Simulation summary

Q: What does B2GP-PLYP-D3(BJ)//ωB97X-D3(BJ) give for gaseous P(O)H (name: hydridooxophosphorus) (remark: not checked against measurements)?
A: The first vertical ionization energy is 10.42 eV, the adiabatic ionization energy (AIE) is 10.32 eV, the electron affinity (vertical) is 0.88 eV, the EA (adiabatic) is 1.03 eV and the anion VDE is 1.08 eV.

Task: estimate the r2SCAN+rVV10 result for one Ir atom on free-standing monolayer graphene with a V2 defect singly H-terminated at all 4 rim sites (where the atom settles on the sheet).
Answer: Bader charge of Ir 0.56 e, closest Ir–H distance 1.78 angstrom and closest Ir–C distance 2.03 angstrom

Q: What does scalar-relativistic ωB97M-V give for a single gas-phase pair of neutral Rh atoms (vs. E<sub>cm</sub>, classical scattering on the repulsive part of V(r), lowest state found) (remark: not checked against measurements)?
A: The momentum-transport cross section for collisions at 100 eV is 4.56 Å², the momentum-transport cross section for collisions at 300 eV is 3.04 Å², the momentum-transport cross section for collisions at 1000 eV is 1.80 Å² and the momentum-transport cross section for collisions at 3000 eV is 0.993 Å².

Q: What does optB88-vdW//rev-vdW-DF2 give for SiClF<sub>2</sub> on the Mo/Si-terminated (110) surface of tetragonal MoSi<sub>2</sub> (remark: the same calculation in rev-vdW-DF2 missed its lab check)?
A: The ΔE<sub>f</sub> [HF(g)/SiH<sub>4</sub>(g)/HCl(g)/H<sub>2</sub>(g) reference] is -4.82 eV.

Task: estimate the HSE06 result for LaZnGa (P6<sub>3</sub>/mmc) (after r2SCAN structural relaxation).
Answer: mean Fermi velocity v<sub>F</sub> 6.05 ×10⁵ m/s

Q: What does HSE06-D3(BJ)//r2SCAN+rVV10 give for the etch step H(g) → H (on the site's neighbour Si), with none of the surface's bonds parted (the first reaction of H• near the Si-Si back bond of (*Si)2SiH2; once the site has reacted with 1 H2) on Si0.5Ge0.5(100)-(2×1), with one H on each dimer atom (at a site with one Si that starts bonded to Si at 2.35, Si at 2.36, Si at 2.39 and Ge at 2.41 Å, 1.22 nm² cell) (remark: not checked against measurements; one random arrangement of the alloy)?
A: The ΔE<sub>rxn</sub> from isolated reactants to product is -0.66 eV.

Q: What does HSE06 give for a Ga dopant on a Si site in silicon carbodiimide nitride (Si<sub>2</sub>CN<sub>4</sub>) (Aea2) (remark: this charge state isn't settled)?
A: The Ga–N nearest-neighbour bond length for charge 0 is 1.86 angstrom, the displacement of Ga from the lattice site in charge state 0 is 0.05 angstrom, the Ga–N nearest-neighbour bond length for charge -1 is 1.87 angstrom, the displacement of Ga from the lattice site in charge state -1 is 0.12 angstrom, the Ga–N nearest-neighbour bond length for charge -3 is 1.87 angstrom and the displacement of Ga from the lattice site in charge state -3 is 0.14 angstrom.

Q: What does PBEsol give for a (110)-oriented surface of nickel monoaluminide (NiAl) (Pm-3m) (non-reconstructed) (remark: not checked against measurements)?
A: The surface energy γ is 1.81 J/m².

Q: What does r2SCAN give for an O atom (neighbours Zn at 2.00 Å (which has 4 O), In at 2.17 Å (5 O), In at 2.27 Å (5 O), In at 2.28 Å (5 O); 2.82 Å from the defect) at an O vacancy (charge +2; the missing O was bonded to 1 In, 1 Ga and 2 Zn; nearest metals Zn at 1.8 Å, In at 2.3 Å, Zn at 2.5 Å, Zn at 3.0 Å and Ga at 3.1 Å) in amorphous In-Ga-Zn-O (In:Ga:Zn = 1:1:2) (remark: such values missed their lab check; a learned potential made the glass; includes a lasting rearrangement of the glass)?
A: The ¹⁷O quadrupolar coupling constant C_Q is -2.83 MHz and the EFG asymmetry parameter η is 0.76.

Q: What does LAK on r2SCAN geometries give for an In atom (bonded to 6 O; 2.96 Å from the defect) at interstitial H (charge -1; as H on metal; nearest metals Ga at 1.5 Å, In at 3.0 Å, In at 3.0 Å, Ga at 3.1 Å and Ga at 3.2 Å) in amorphous In-Ga oxide (In:Ga = 1:2) (remark: such values missed their lab check, which had only other elements; a learned potential made the glass; usually not the lowest form at this charge)?
A: The ¹¹⁵In quadrupole coupling C_Q (eQV_zz/h) is 201 MHz.

Q: What does rev-vdW-DF2 give for a parallel bilayer of HfS2 on ZrS2 in AbC CaB stacking (sites lettered from the bottom, anions in capitals, strained to a common lattice) (remark: not checked against measurements)?
A: The out-of-plane potential difference (top minus bottom, in vacuum) is 39.3 mV.

Task: estimate the scalar-relativistic r2SCAN result for a free pair of neutral nitrogen and cobalt atoms (lowest-lying electronic state obtained).
Answer: splitting between the two lowest-energy electron configurations found (R = 1.1 Å) 0.01 eV, splitting between the two lowest-energy electron configurations found (R = 1.2 Å) 0.01 eV, splitting between the two lowest-energy electron configurations found (R = 1.3 Å) 0.03 eV and splitting between the two lowest-energy electron configurations found (R = 1.4 Å) 0.32 eV

Q: What does r2SCAN give for an Au dopant on a Ga site in wurtzite gallium(III) nitride (P6<sub>3</sub>mc) (total magnetic moment 3 μB for q = +1 and 2 μB for q = 0) (remark: such values missed their lab check)?
A: The photoluminescence linewidth at 0 K for recombination of a conduction-band electron with the defect in charge state +1 is 0.30 eV.

Q: What does PBEsol give for wurtzite-structure AlN containing 8.33 at.% zinc and 8.33 at.% tin relative to total cations (zero external stress, random alloy modelled by one Al<sub>40</sub>Zn<sub>4</sub>Sn<sub>4</sub>N<sub>48</sub> SQS) (remark: the same calculation in r2SCAN+rVV10 missed its lab check)?
A: The basal-plane high-frequency permittivity ε<sub>∞</sub>,11, 3 ∥ c is 4.98 and the ε∞ (E ∥ c) is 5.31.

Q: What does optB88-vdW//rev-vdW-DF2 give for adsorbed CHCHCHCHCHCHCHC on Al-terminated θ-CuAl<sub>2</sub>(001) (remark: the same calculation in rev-vdW-DF2 missed its lab check)?
A: The formation energy referenced to gas-phase CH<sub>4</sub> and H<sub>2</sub> is 8.16 eV.

Q: What does HSE06 give for a Cu dopant on a Zn site in wurtzite zinc(II) oxide (spin-1/2 center with charge 0, near-Cs symmetry) (remark: its structure isn't quite that of the measured centre)?
A: The spin population summed over all Cu atoms is 0.81 electrons, the spin population summed over all O atoms is 0.18 electrons and the spin population summed over all Zn atoms is 0.01 electrons.

Task: estimate the ωB97X-D3(BJ) result for gaseous TiH2F (name: fluorodihydridotitanium).
Answer: centre-to-ligand Ti–H distance 1.734 angstrom, titanium–fluorine distance 1.771 angstrom, fluorine–titanium–hydrogen angle 121 deg and H–Ti–H angle 117 deg

Task: estimate the LAK result for SrAu<sub>3</sub>Ge (P4/nmm) (after r2SCAN structural relaxation).
Answer: a-axis ρ₀λ figure of merit in the constant-mean-free-path approximation 16.9 ×10⁻¹⁶ Ω m², product of bulk resistivity and electron mean free path for current along c, with constant mean free path 11.7 ×10⁻¹⁶ Ω m² and ρλ product (constant mean free path, from the direction-averaged conductivity) 14.7 ×10⁻¹⁶ Ω m²

Q: What does r2SCAN+rVV10 give for SiMe2Cl2 adsorbed on amorphous HfO2 with 6.7 OH per nm² (coverage 0.84 per nm², intact) (remark: one small patch, and a learned potential made the glass; at best metastable, as a reacted form is lower in r2SCAN+rVV10; a bond of the surface opens)?
A: The net atoms-in-molecules (Bader) charge on the adsorbate is 0.06 e and the E<sub>vac</sub>(after adsorption) − E<sub>vac</sub>(before adsorption) is 0.32 eV.

Q: What does r2SCAN+rVV10 give for EtOH adsorbed on TiN(111), with a full layer of O in the places of the next N (coverage 1.08 per nm², intact) (remark: an idealized termination)?
A: The shortest O_ads–Ti_surf bond distance is 2.18 angstrom and the largest change in C–O bond distance upon adsorption is 0.026 angstrom.

Q: What does LAK on r2SCAN geometries give for an O atom (bonded to 2 In, 1 Ga and 1 Zn; 2.80 Å from the defect) at an O vacancy holding one H (charge +1; as H on metal; the missing O was bonded to 1 In, 2 Ga and 1 Zn; nearest metals Ga at 1.8 Å, Zn at 2.1 Å, In at 2.3 Å, Ga at 2.3 Å and Ga at 3.4 Å) in amorphous form of InGaZnO<sub>4</sub> (remark: such values missed their lab check; a learned potential made the glass)?
A: The ¹⁷O quadrupolar coupling constant C_Q is -2.11 MHz.

Q: What does B2GP-PLYP-D3(BJ)//ωB97X-D3(BJ) give for the gas-phase electron-impact dissociative ionization e + TaH<sub>2</sub>F<sub>2</sub> → TaHF<sub>2</sub>⁺ + H + 2e (remark: not checked against measurements)?
A: The E<sub>th</sub> (thermochemical, 0 K) is 11.09 eV.

Task: estimate the PBEsol on r2SCAN+rVV10 geometries result for a shorted capacitor of polar (Pca21) ZrO2 (001) between B-ended ZrB2(0001) electrodes (8 cation planes thick, AlB2-type ZrB2 strained to fit the film, abrupt single-domain model, polarization counted from cubic fluorite) (remark: the same calculation in r2SCAN+rVV10 missed its lab check; includes any change in the interface's bonding).
Answer: change in electron barrier height on polarisation reversal (pointing away from the electrode minus towards it) -0.12 eV

Task: estimate the DD-PBE0 on HSE06 geometries result for a vacancy of O in theta-Al2O3 (C2/m) (charge +1, spin 1/2, on the O site with 3 Al at a mean 1.83 Å, about Cs symmetry, nucleus: Al with 3 O at 1.74 to 1.77 Å, with the most spin) (remark: this charge is never the stable one).
Answer: ²⁷Al nuclear quadrupole coupling constant (NQCC) 10.7 MHz and net spin within the atom's Voronoi cell 0.427 electrons